Task: estimate the DFT (PBEsol) result for the (0001) surface of Pt (P63/mmc) (11.5 Å film).
Answer: D(E) averaged from about 0.4 eV below to about 0.4 eV above EF 1.658 states/eV per atom

Q: What does DFT-LDA give for the point defect Sb_Pb in Y3PbC (Pm-3m, No. 221) (1/8 substitution)?
A: The D(E) averaged from about 0.4 eV below to about 0.4 eV above EF is 0.449 states/eV per atom.

Q: What does optB86b-vdW give for a neutral K vacancy in K2LaRuO6 (Fm-3m) (30-atom cell)?
A: The D(E) averaged from about 0.4 eV below to about 0.4 eV above EF is 0.467 states/eV per atom.

Q: What does r2SCAN meta-GGA give for the neutral point defect In_Ag in La3RhAg2In3 (P31m, No. 157) (calculated in a cell of 27 atoms)?
A: The D(E) averaged from about 0.4 eV below to about 0.4 eV above EF is 0.781 states/eV per atom.

Task: estimate the HSE12s result for a neutral Au-on-Ag antisite in AuAgCuIn3 (C2/m) (36-atom cell).
Answer: D(E) averaged from about 0.4 eV below to about 0.4 eV above EF 0.290 states/eV per atom

Task: estimate the HSE06+D3(BJ) result for a neutral Nb vacancy in NbW3S6Se2 (P3m1) (48-atom cell).
Answer: D(E) averaged from about 0.4 eV below to about 0.4 eV above EF 0.112 states/eV per atom

Task: estimate the r²SCAN+rVV10 result for the neutral point defect v_Ti in ordered TiTa0.5Nb0.5Co6 (P4/mmm, No. 123) (calculated in a cell of 32 atoms).
Answer: D(E) averaged from about 0.4 eV below to about 0.4 eV above EF 0.739 states/eV per atom, spin polarisation in the vicinity of the Fermi level -86.30 %, total spin moment ms of the cell 21.72 μB and largest local spin magnetic moment μ_spin 1.412 μB

Task: estimate the HSE06+D3(BJ) result for the point defect Cu_Ti in ordered Zr0.5Ti0.5Te2 (P2/m, No. 10) (1/4 substitution).
Answer: D(E) averaged from about 0.4 eV below to about 0.4 eV above EF 0.317 states/eV per atom

Q: What does revTPSS give for Y3O (R-3c, No. 167)?
A: The D(E) averaged from about 0.4 eV below to about 0.4 eV above EF is 1.084 states/eV per atom.

Task: estimate the DFT (PBEsol) result for PdGa4Al (I4/mcm, No. 140).
Answer: D(E) averaged from about 0.4 eV below to about 0.4 eV above EF 0.244 states/eV per atom

Task: estimate the WC result for CaMg4NbO6 (C2/m, No. 12).
Answer: D(E) averaged from about 0.4 eV below to about 0.4 eV above EF 0.438 states/eV per atom

Task: estimate the r2SCAN meta-GGA result for the neutral point defect F_i in Ba3Nb2TiO9 (P-3m1, No. 164) (calculated in a cell of 30 atoms).
Answer: D(E) averaged from about 0.4 eV below to about 0.4 eV above EF 0.214 states/eV per atom

Task: estimate the r²SCAN+SOC result for the neutral point defect In_Pd in Sc4Pd2CuIn (R-3m, No. 166) (calculated in a cell of 32 atoms).
Answer: D(E) averaged from about 0.4 eV below to about 0.4 eV above EF 0.650 states/eV per atom

Task: estimate the r2SCAN meta-GGA result for the point defect Co_Ni in NbNiTe5 (P21/m, No. 11) (1/4 substitution).
Answer: D(E) averaged from about 0.4 eV below to about 0.4 eV above EF 0.356 states/eV per atom

Task: estimate the HSE06 hybrid DFT result for the point defect Mo_V in ZrVAg (P4/nmm, No. 129) (1/8 substitution).
Answer: D(E) averaged from about 0.4 eV below to about 0.4 eV above EF 0.635 states/eV per atom

Task: estimate the HSEsol result for the neutral point defect v_Au in CaAu (Cmcm, No. 63) (calculated in a cell of 24 atoms).
Answer: D(E) averaged from about 0.4 eV below to about 0.4 eV above EF 0.450 states/eV per atom